Calculated properties

1. Mn1 P2 Rb2 S6 (P2_1/c, #14), (010) facet, thickness t = 6.1 Å: MACE-MPA-0 (machine-learned potential) surface energy γ 0.1 J/m²
2. Al2 La4 Zn1 (R-3m, #166), (10-11) facet, thickness t = 13.4 Å: r²SCAN surface energy γ 0.9 J/m²
3. nickel(II) tungstate (P2_1/c, #14), (001) facet, thickness t = 10.0 Å: CHGNet 0.3.0 (machine-learned potential) surface energy γ 0.7 J/m²
4. Bi2 Rh2 Sr1 (P2_1/m, #11), (010) facet, thickness t = 4.7 Å: MS0 (remark: doubtful: it includes the strain energy of another functional's geometry) surface energy γ 0.6 J/m²
5. As6 Ca3 Hf1 Sc2 (C2/m, #12), (010) facet, thickness t = 5.9 Å: r2SCAN+SOC (remark: doubtful: it includes the strain energy of another functional's geometry) surface energy γ 1.0 J/m²
6. Ta2 W1 (Cmcm, #63), (110) facet, thickness t = 9.4 Å: r²SCAN surface energy γ 3.3 J/m²
7. powellite (calcium molybdenum oxide), (001) facet, thickness t = 11.3 Å: CHGNet 0.3.0 (machine-learned potential) surface energy γ 0.3 J/m²
8. B19 NbPt, (100) facet, thickness t = 9.2 Å: PBEsol surface energy γ 2.4 J/m²
9. Li2 Nb2 S1 Se3 (P3m1, #156), (11-20) facet, thickness t = 8.6 Å: vdW-DF3-opt2 (remark: doubtful: it includes the strain energy of another functional's geometry) surface energy γ 1.5 J/m²
10. VMoN (P4/nmm), (100) surface, 4.3 Å film: PET-OMat-S (machine-learned potential) surface energy γ 2.3 J/m²
11. Be1 Cd1 Hg1 Te3 (Cm, #8), (010) facet, thickness t = 8.7 Å: PET-MAD-S 1.6 (machine-learned potential) surface energy γ 0.2 J/m²
12. IrNiO4 (P2/c), (001) surface, 7.5 Å film: r²SCAN surface energy γ 1.4 J/m²
13. Bi2 Sc6 Zn1 (P-62m, #189), (10-10) facet, thickness t = 6.7 Å: HSE06 (remark: doubtful: it includes the strain energy of another functional's geometry) surface energy γ 1.0 J/m²
14. Ag2 Al2 Sr1 (P4/nmm, #129), (110) facet, thickness t = 8.8 Å: r2SCAN+SOC (remark: doubtful: it includes the strain energy of another functional's geometry) surface energy γ 0.9 J/m²
15. CoVO4 (C2/m), (001) surface, 17.8 Å film: r2SCAN+rVV10 (remark: doubtful: it includes the strain energy of another functional's geometry) surface energy γ 1.2 J/m²
16. K2CuVSe4 (Fddd), (100) surface, 6.9 Å film: PET-OMat-S (machine-learned potential) surface energy γ 0.7 J/m²